First-principles data

gas-phase proton-transfer reaction TiBr4 + CH3SH → Ti(CH3S)Br3 + HBr | r2SCAN-D4//ωB97X-D3(BJ) (remark: the same calculation in ωB97M-V missed its lab check on transition metals' reaction enthalpies) | reaction enthalpy at 298 K 44.3 kJ/mol
rutile TiO2 with 2 Al for Ti and 1 O vacancy in 8 formula units, lowest arrangement found, (110) film strained 50% of the way to the lattice of IrO2, space group Cm, the ideal rutile cell's axes a ≤ b | DFT (PBEsol) (remark: not checked against measurements; the film keeps a shear from its dopants' order) | lattice constant a 4.500 Å | lattice constant b 4.500 Å | lattice constant c 3.052 Å
the reaction Ru(CH2C(CH)CH2)(CO)3* → Ru(CO)3* + CH2C(CH)CH2* on Al/Ru-terminated RuAl(110) | rev-vdW-DF2 (remark: the barrier may be far too high, as the path may not begin at the reactant's lowest pose) | Ru-C distance in the transition state (breaking bond) 2.62 Å | magnitude of the transition state's imaginary frequency (rigid slab) 49 cm-1 | net Bader charge on the adsorbate in the transition state -3.21 e | zero-point correction to the forward barrier -0.05 eV
ZrC (space group Fm-3m), Fe on C's site | optB86b-vdW on r2SCAN geometries (remark: not checked against measurements) | solution energy (against bulk Fe and diamond) 5.30 eV
(001)-oriented silicon with a chemisorbed hydrogen adlayer (2×1 reconstruction), neutral Al atom on Si's site, 2.36 nm² cell | r2SCAN+rVV10 (remark: this method missed its lab check; a state is metallic, and so sensitive to the k-mesh) | segregation energy from the ninth atomic layer to the top atomic layer (negative if favourable) -0.04 eV | segregation energy from the ninth atomic layer to the second atomic layer (negative if favourable) 0.02 eV | segregation energy from the ninth atomic layer to the third atomic layer (between the dimer rows) (negative if favourable) -0.23 eV | segregation energy from the ninth atomic layer to the third atomic layer (under a dimer row) (negative if favourable) 0.21 eV | segregation energy from the ninth atomic layer to the fourth atomic layer (between the dimer rows) (negative if favourable) -0.12 eV | segregation energy from the ninth atomic layer to the fourth atomic layer (under a dimer row) (negative if favourable) 0.18 eV
the reaction Ti(CH3)(Cp)* → Ti(Cp)* + CH3* on Si/Ti-terminated Ti5Si3(0001) | RPBE//rev-vdW-DF2 (remark: the program warned about an electronic state) | activation barrier from the adsorbed reactant 0.27 eV
amorphous ZrO2, reaction Zr-O + H2S → Zr-SH + H-O of one molecule with one Zr-O bond, at one 2.01 Å bond picked for a low transition state, with the attacked Zr bonded to 6 O, and the leaving O to 3 Zr at angles of 99° and 151° to the bond | PBE0-D3(BJ) on r2SCAN+rVV10 geometries (remark: a learned potential made the glass; the attacked bond doesn't fully break) | calculated gap of the cell at Γ (in the product) 5.66 eV
Ga replacing Si near the interface of an amorphous SiO2 layer on amorphous InGaZnO4, 5.7 Å into the amorphous SiO2 from interface 2, at a site bonded to 4 O, Fermi level at the VBM of amorphous InGaZnO4, against α-Ga and Si | hybrid DFT (HSE06) (remark: one site in one model; a hybrid's energy for a metal is a doubtful reference; not checked against measurements) | formation energy (charge +1) 4.64 eV | formation energy (charge 0) 6.10 eV | formation energy (charge -1) 7.02 eV
monoclinic hafnium oxide, defect pair of Ti substituting for Hf and S substituting for O, charge -1, spin 1/2, on the O site with 3 Hf at a mean 2.08 Å, about C1 symmetry, nucleus: S with 1 Ti at 2.31 Å and 2 Hf at 2.40 to 2.49 Å, part of the defect, 2.31 Å from the atom with the most spin | DD-PBE0 on HSE06 geometries (remark: the isotropic part lacks core polarization) | isotropic ³³S hyperfine coupling a -7.48 MHz | axial ³³S hyperfine coupling b (A∥ = a + 2b) -0.79 MHz
orthorhombic antipolar Hf0.5Zr0.5O2 (space group No. 61, Pbca) containing cerium on 12.5% of its cation sites, clamped to the polar phase's (001) plane at 0% biaxial strain, in its own lowest orientation, one quasi-random Hf14Zr14Ce4O64 cell | DFT (r2SCAN) (remark: not checked against measurements) | calculated band gap (counting any defect levels) 2.38 eV
Si (001) (2×1 phase, H-capped elsewhere), band of the rock of SiH3 bonded to Si (2 modes per cell) at the reacting site after the step SiH3CH3(g) → SiH3* + CH3* (at the two atoms of one dimer (bare Si and bare Si)), 2.4 nm² cell | DFT (PBEsol) (remark: not checked against measurements; the product may have lower forms) | infrared intensity (per cell, field normal to the surface) 0.6 km/mol
single interstitial Rh atom in a-ZrO2, Fermi level at mid-gap | PBEsol on r2SCAN geometries (remark: not checked against measurements; a learned potential made the glass) | most stable charge state 1 e
clean Mo(110) surface, band of the bend of CH bonded to two C and two Mo (mixed with the C-C stretch of CH bonded to two C and two Mo; C-C stretch of CH bonded to two C and Mo; the 5th highest in wavenumber of 7 such; one mode per cell) at the reacting site before the step C5H5* → C5H4* + H* (earlier: Cp is adsorbed alone), 1.1 nm² cell | r2SCAN+rVV10 (remark: such values missed their lab check in r2SCAN+rVV10) | harmonic wavenumber 994 cm-1
HfO2/SiO2 on Si0.75Ge0.25(001) strained to Si, Si atom (bonded to 1 H at 1.49 Å, 2 O at 1.63 Å and 1 Ge at 2.46 Å; bonded to the added H; 0.5 Å into the amorphous SiO2 from the Si0.75Ge0.25/SiO2 interface at the channel's upper face) at interstitial H (charge 0; spin moment 1 μB; 1.4 Å into the amorphous SiO2 from the Si0.75Ge0.25/SiO2 interface at the channel's upper face) in a stack | PBEsol ΔSCF on HSE06 geometries (remark: atoms' shifts narrowly missed their lab check; one small model of the interface; the alloy is an ordered stand-in; the mean of any spin-split line; the frozen core made Si's shifts 12% too large in test molecules) | core-level Si 2p binding-energy shift (relative to the same atom without the defect) 0.05 eV
zinc blende AlN co-doped with 8.33% Sr and 8.33% Ti on the cation sites, stress-free, one quasi-random Al40Sr4Ti4N48 cell | HSE06 on r2SCAN+rVV10 geometries (remark: not checked against measurements) | highest filled level relative to the wurtzite phase's (aligned at the anions) 0.04 eV | lowest empty level relative to the wurtzite phase's (aligned at the anions) -0.04 eV
polar orthorhombic ZrO2 (space group 29) with cation-site Zn at 3.12% and compensating O vacancies on 1.56% of the O sublattice, (001) film at +2% biaxial strain, one quasi-random Zr31ZnO63 cell, uniform polarization reversal with oxygen crossing the cation planes, through Pbcm | DFT (PBEsol) (remark: not checked against measurements) | switching barrier 136.1 meV per formula unit | energy of the reversed state relative to the start, with the dopants left in place 0.0 meV per formula unit | spontaneous polarization (half the charge switched along c) 69.1 μC/cm²
amorphous oxide of Ga and Zn in the atomic ratio 1:5, Ga atom (bonded to 4 O; 3.97 Å from the defect) at an O vacancy (charge 0; the missing O was bonded to 4 Zn; nearest metals Zn at 1.5 Å, Zn at 1.8 Å, Zn at 1.9 Å, Zn at 2.5 Å and Zn at 3.3 Å) | DFT (r2SCAN) (remark: such values missed their lab check; a learned potential made the glass) | quadrupole coupling C_Q of ⁷¹Ga -9.7 MHz | field-gradient asymmetry η 0.34
cubic yttrium oxide (space group Ia-3, no. 206), defect pair of Zr substituting for Y and Al substituting for Y, charge 0, spin 1/2, on the Y site with 6 O at a mean 2.28 Å and the Y site with 6 O at a mean 2.28 Å, about C1 symmetry, nucleus: Y with 6 O at 2.26 to 2.34 Å, 3.85 Å from the atom with the most spin | DD-PBE0 on HSE06 geometries | net spin on the atom (in its Voronoi cell) 0.085 electrons
single interstitial Ge atom in a-Zr2Al2O7, charge +3, Fermi level at mid-gap, mean over cells' lowest sites | DD-PBE0 on r2SCAN geometries (remark: not checked against measurements; a learned potential made the glass) | solution energy (against a free Ge atom) -2.19 eV
rutile tin dioxide, Ga substituting for Sn, net spin 2 μB at charge +1 and 1 μB at charge 0, in a metastable form at charge 0 | HISS (remark: such values missed their lab check) | relaxation energy (charge +1, from the geometry of charge 0) 1.44 eV | Huang Rhys factor (charge +1, from the geometry of charge 0) 46 | effective phonon energy (charge +1, along the +1/0 configuration coordinate) 27 meV | relaxation energy (charge 0, from the geometry of charge +1) 1.50 eV | Huang Rhys factor (charge 0, from the geometry of charge +1) 44 | effective phonon energy (charge 0, along the +1/0 configuration coordinate) 30 meV
bare Ir(111) surface, ordered monolayer of the alkyne C8H6 (R-C≡CH → RCC* + ½ H2, R = phenyl), 5.24 molecules per nm², 2 per cell | optB88-vdW on rev-vdW-DF2 geometries (remark: this kind of calculation missed its lab check; such changes were mostly too negative; noisy by about 0.05 eV) | change in work function on coating -2.51 eV
amorphous oxide of In and Ga in the atomic ratio 1:1, O atom (bonded to 2 In and 2 Ga; 3.22 Å from the defect) at interstitial H (charge -1; as a hydroxyl; nearest metals Ga at 2.4 Å, In at 2.7 Å, In at 2.8 Å, Ga at 3.0 Å and Ga at 3.1 Å) | DFT (r2SCAN) (remark: not checked against measurements; a learned potential made the glass; it may ionize in a larger cell; metals trap two of the electrons, and in HSE06 such forms are almost never as stable as charge +1; without the cell's charged background, about 0.2 eV higher per unit of positive charge; with the core hole its sign may differ) | initial-state O 1s binding-energy shift (relative to its element's mean in the defect-free film) 0.17 eV | initial-state O 1s binding-energy shift (relative to the same atom without the defect) 0.06 eV
F (interstitial) at the commensurate heterointerface of NiAl(110) and two stacked graphene sheets, most stable site, one solute atom per 1.04 nm², matched at 9:20 surface cells, rotated by 30°, graphene strained by 0.8% and -1.2% | r2SCAN+rVV10 (remark: an idealized interface, with no sites tried inside the graphene) | shortest F-Al distance from the solute 1.90 Å | shortest F-Ni distance from the solute 2.37 Å | Bader charge of the F solute -0.97 e | Voronoi volume of the F solute 14.4 Å³
tantalum disilicide (space group P6222, no. 180), B in an interstitial position, under 1 bar each of B2H6 and H2, if no compound forms | PBEsol on rescaled r2SCAN geometries (remark: not checked against measurements) | log10 of the solubility in B atoms per host atom (100 °C) -14.8 | log10 of the solubility in B atoms per host atom (400 °C) -6.2 | log10 of the solubility in B atoms per host atom (800 °C) -2.1